| crystal | symmetry | theory | computed VBM–CBM gap [eV] |
|---|---|---|---|
| TlVO(SO4)2 | P212121 | HSE06 | 2.72 |
| Zr4CoZn | P4/mcc | r2SCAN | 0.00 |
| C16H10CdCl2N10S2 | P-1 | HSE06 | 3.73 |
| K2MoI4O14 | C2/c | HSE06 | 4.37 |